Computed values

DFT-r2SCAN run on SrSb2Te4 [R-3m] finished: volume = 35.5 A^3/atom